{"formula": "tungsten vanadium oxide WVO4", "sg": "Cmmm", "case": "(010) surface plane, film 3.4 angstroms in thickness", "xc": "WC", "electron work function [eV]": 4.93}
{"formula": "ordered Sn1.5Ge1.5N4", "sg": "Pm", "case": "neutral vacancy on the N sublattice (VN) (site 5 of 8), 28 atoms per supercell, pure elements as reference", "xc": "PET-OMat-S+D3(BJ) (machine-learned potential)", "E_form [eV]": 2.32}
{"formula": "NbH (niobium monohydride)", "sg": "I4/mmm", "case": "(001) surface plane, film 11.8 angstroms in thickness", "xc": "PBE", "calculated E_g [eV]": 0.00}
{"formula": "yttrium copper arsenide YCuAs2", "sg": "P4/nmm", "case": "Si substituting for As (SiAs) (4-fold site), 1 in every 16 substituted", "xc": "PBE", "D(E) averaged from about 0.4 eV below to about 0.4 eV above E_F [states/eV per atom]": 0.291}
{"formula": "GaAl2N3", "sg": "P3m1", "case": "Hg substituting for Al (site 3 of 4), 1 in 16", "xc": "PBE", "remark": "doubtful: it includes the strain energy of another functional's geometry", "substitution energy E_sub [eV]": 7.22}
{"formula": "manganese iridium germanide Mn2IrGe", "sg": "F-43m", "xc": "LDA", "D(E) averaged from about 0.2 eV below to about 0.2 eV above E_F [states/eV per atom]": 0.758, "average electron speed at the Fermi level [10⁵ m/s]": 2.054, "spin polarization P close to the Fermi level [%]": 92.49, "maximum local spin moment [μ_B]": 2.781}
{"formula": "In2Al2As3Sb", "sg": "R3m", "xc": "PBEsol", "lattice parameter along the a axis [Å]": 4.232, "unit-cell parameter c [Å]": 41.73}
{"formula": "(11-20)-oriented TaSiC2 surface", "sg": "R3m", "case": "film 9.6 angstroms in thickness", "xc": "LDA", "D(E) averaged from about 0.2 eV below to about 0.2 eV above E_F [states/eV per atom]": 0.269}